Calculated properties

reaction of Pt(CH2CHCH2)2 with N2H4 to form Pt(CH2CHCH2)(NH2NH) and CH3CHCH2 in the gas phase by ωB97X-D3(BJ) → Pt-N distance (new bond in the first product) 2.03 Å, Pt-N Mayer bond order (new bond in the first product) 1.26, Hirshfeld charge on the Pt in the first product 0.23 e, H-C distance (new bond in the second product) 1.10 Å, H-C Mayer bond order (new bond in the second product) 0.96
gas-phase protolysis Pt(CH3)2(cod) + N2H4 → Pt(NH2NH)(CH3)(cod) + CH4, cod: 1,5-cyclooctadiene by ωB97X-D3(BJ) → Pt-N distance (new bond in the first product) 1.96 Å, Pt-N Mayer bond order (new bond in the first product) 0.83, Hirshfeld charge on the Pt in the first product 0.41 e, H-C distance (new bond in the second product) 1.10 Å, H-C Mayer bond order (new bond in the second product) 1.00